DFT results

- orthorhombic Hf3AlC (Cmcm, No. 63): DFT (PBEsol) formation energy per atom -0.63 eV/atom
- orthorhombic TiMoCu2(100) surface (Pmn21, No. 31), 8.8 Å slab: vdW-DF surface energy per unit area 1.63 J/m^2
- Hf2MoWO10 (Cm): DFT-LDA highest Γ-point phonon frequency of the simulation cell 1006 cm-1, excess enthalpy over a mechanical mixture of Pm HfWO5 and Pm HfMoO5 0.806 meV atom⁻¹
- PbSnO2 (R3m), (11-20) surface, 3.8 Å film: DFT (PBE) IP 4.56 eV